Computed values

DFT (PBEsol) predicts that the magnesium platinum silicide MgPtSi in F4̄3m, cubic has a calculated density of 7.93 g cm⁻³ and a density of states at the Fermi level of 0.44 per eV per atom.
r2SCAN meta-GGA gives Ti2Mn3PtC in P4/mmm a calculated density of 8.21 g cm⁻³, an energy above the lowest-energy combination of other phases of 684 meV per atom, an E_coh per atom of 4.56 eV atom⁻¹ and a density of states at the Fermi level of 0.74 per eV per atom.